First-principles data

Crystal, System, Theory, Remark, Result
pristine (010) facet of Pnma NiSi (smallest lattice constant b), "C atom (bonded to H and 2 C, and to Ni of the surface) of intact adsorbed pyrrole, coverage 0.89 per nm²", r2SCAN ΔSCF on r2SCAN+rVV10 geometries, "not checked against measurements; the thin slab distorts; the surface is metastable, as it has a lower form", "core-level C 1s binding-energy shift (relative to C bonded to H and 2 C in gaseous pyrrole, after adding the adsorbate-free surface's work function) -0.57 eV; initial-state part of the C 1s shift (relative to C bonded to H and 2 C in gaseous pyrrole, after adding the adsorbate-free surface's work function) 2.55 eV; final-state (screening) part of the C 1s shift (relative to C bonded to H and 2 C in gaseous pyrrole, after adding the adsorbate-free surface's work function) -3.12 eV"
SiO2 on 4H-SiC(0001) and (000-1), C atom (bonded to 3 Si at 1.86 to 1.95 Å and 1 P at 1.89 Å; bonded to the added P; 1.4 Å into the 4H-SiC from the interface at the Si face (0001) of 4H-SiC) at a Si dangling bond (backed by three C) with P in place of the Si (charge 0; 0.6 Å into the 4H-SiC from the interface at the Si face (0001) of 4H-SiC) in a stack, PBEsol ΔSCF on HSE06 geometries, atoms' shifts narrowly missed their lab check; one small model of the interface, "ΔEB(C 1s) relative to the same atom in the defect-free system 0.39 eV; C 1s chemical shift due to initial-state effects, relative to the same atom in the defect-free system 0.53 eV; contribution of final-state screening to the carbon 1s XPS shift compared with the same atom without the defect -0.14 eV"
clean α-Al2O3(0001) slab, "C atom (in C6H16NSi; bonded to H, N and 2 C; one of 2 alike) of the adsorbed product of the step SiH3* → SiH2* + H* (earlier: SiH3(NiPr2) dissociates at its bond to NiPr2), coverage 0.73 per nm²", r2SCAN ΔSCF on r2SCAN+rVV10 geometries, not checked against measurements; the product may have lower forms, "core-level C 1s binding-energy shift (relative to C bonded to H, N and 2 C in gaseous SiH3(NiPr2)) -1.14 eV; initial-state part of the C 1s shift (relative to C bonded to H, N and 2 C in gaseous SiH3(NiPr2)) -0.26 eV; final-state (screening) part of the C 1s shift (relative to C bonded to H, N and 2 C in gaseous SiH3(NiPr2)) -0.88 eV"
"bare diamond(100), with symmetric dimers (2×1)", "C atom (in C4H12NSi; bonded to 3 H and Si; one of 2 alike) of reacted SiMe3(NMe2) (split into C4H12NSi (on C) and CH3 (on C)), coverage 0.99 per nm²", HSE06 ΔSCF on r2SCAN+rVV10 geometries, not checked against measurements; other products may be lower, ΔBE(C 1s) vs. C bonded to 3 H and 1 Si in Me3SiNMe2(g) 0.07 eV
low-cristobalite SiO2 (101) facet terminated by single silanols at 4.9/nm², "C atom (in C2H5OSb; bonded to 2 H, O and C) of the adsorbed product of the step O-Sb(OEt)2* + H → O-Sb(OEt)* + EtOH (earlier: Sb(OEt)3 binds at O-H and loses OEt as EtOH), coverage 0.61 per nm²", PBEsol ΔSCF on r2SCAN+rVV10 geometries, "not checked against measurements; the product may have lower forms; less sure, as electrons probably drifted into a level that the hole pulls down", "core-level C 1s binding-energy shift (relative to C bonded to 2 H, O and C in gaseous Sb(OEt)3) -0.19 eV"
uncovered (0001) face of ruthenium, "C atom (bonded to 3 H and N; one of 4 alike) of intact adsorbed Mo(NtBu)2(NMe2)2, coverage 0.63 per nm²", r2SCAN ΔSCF on r2SCAN+rVV10 geometries, "not checked against measurements; partly dissociated, with a bond stretched by over 18%", "core-level C 1s binding-energy shift (relative to C bonded to 3 H and N in gaseous Mo(NtBu)2(NMe2)2, after adding the adsorbate-free surface's work function) -0.54 eV; initial-state part of the C 1s shift (relative to C bonded to 3 H and N in gaseous Mo(NtBu)2(NMe2)2, after adding the adsorbate-free surface's work function) 1.59 eV; final-state (screening) part of the C 1s shift (relative to C bonded to 3 H and N in gaseous Mo(NtBu)2(NMe2)2, after adding the adsorbate-free surface's work function) -2.13 eV"
uncovered (100) face of copper, "C atom (in C2H6N; bonded to 3 H and N; one of 2 alike) of reacted Sn(NMe2)4 (split into C6H18N3Sn (on Cu) and C2H6N (on Cu)), coverage 0.99 per nm²", PBEsol ΔSCF on r2SCAN+rVV10 geometries, not checked against measurements; other products may be lower, vacuum-referenced C 1s binding-energy shift (using the adsorbate-free surface work function) relative to C bonded to 3 H and N in gaseous Sn(NMe2)4 -1.50 eV
hydroxylated (-111) face of monoclinic-phase ZrO2 bearing 4.5 bridging OH groups per square nanometer, "C atom (bonded to H, N and 2 C; C-N 1.48 Å, C-C 1.53 to 1.54 Å) of intact adsorbed SiH3(NiPr2), coverage 0.75 per nm²", HSE06 ΔSCF on r2SCAN+rVV10 geometries, not checked against measurements; a bond of the surface opens, "core-level C 1s binding-energy shift (relative to C bonded to H, N and 2 C in gaseous SiH3(NiPr2)) -1.41 eV"
"Si3N4(10-10) (β phase, NH2: 4.5 nm⁻², NH: 4.5 nm⁻²)", "C atom (bonded to 3 H and Ga; C-Ga 2.00 Å; one of 2 alike) of intact adsorbed GaMe3, coverage 0.76 per nm²", HSE06 ΔSCF on r2SCAN+rVV10 geometries, not checked against measurements, C 1s XPS chemical shift vs. gas-phase Ga(CH3)3 (C bonded to 3 H and Ga) -1.94 eV
hydroxylated (-111) surface of monoclinic HfO2 with 2.3 terminal and 2.3 bridging OH groups per nm², "C atom (in C12H14Hf; bonded to 3 C and Hf; C-C 1.41 to 1.49 Å, C-Hf 2.62 Å) of the adsorbed product of the step O-H* + O-Hf(MeCp)2(OMe)* → (O)2Hf(MeCp)2* + MeOH (earlier: Hf(MeCp)2Me(OMe) binds at O-H and loses Me as CH4), coverage 0.76 per nm²", r2SCAN ΔSCF on r2SCAN+rVV10 geometries, not checked against measurements; the product may have lower forms, core-level C 1s binding-energy shift (relative to C bonded to 3 C and Hf in gaseous Hf(MeCp)2Me(OMe)) -0.16 eV
hydroxylated cubic bixbyite In2O3(111) (3.4 bridging OH/nm²), "C atom (in C12H33HfN4; bonded to 2 H, N and C; C-N 1.49 Å, C-C 1.52 Å; one of 2 alike) of reacted Hf(NEtMe)4 (turned into C12H33HfN4 (with H from the slab, on O)), coverage 0.56 per nm²", PBEsol ΔSCF on r2SCAN+rVV10 geometries, not checked against measurements; other products may be lower, "C 1s BE shift from C with 2 H, N and C as bonded neighbors in TEMAH vapor -0.47 eV"
hydroxylated cubic bixbyite Y2O3(111) (3.1 bridging OH/nm²), "C atom (in C6H6N; bonded to H and 2 C; C-C 1.38 to 1.40 Å; one of 2 alike) of the adsorbed product of the step OH* + aniline → NHPh* + H2O, coverage 0.52 per nm²", HSE06 ΔSCF on r2SCAN+rVV10 geometries, not checked against measurements; the product may have lower forms, "core-level C 1s binding-energy shift (relative to C bonded to H and 2 C in gaseous aniline, C-C 1.39 to 1.40 Å) -0.85 eV"